First-principles data

a free-standing (001) film of 10 cation layers cut from rutile (P42/mnm) TiO2, 2×2 cell, with 4 NH3 taken up on each face per 84 Å² cell
functional: one-shot HSE06 on r²SCAN+rVV10 orbitals and geometries
remark: not checked against measurements; sensitive to the arrangement of H; one-shot gaps come out too wide in this compound; the k-mesh can miss a band edge
average electron affinity (EA) of the top and bottom surfaces: 0.71 eV
calculated E_gap (counting any surface states): 4.2 eV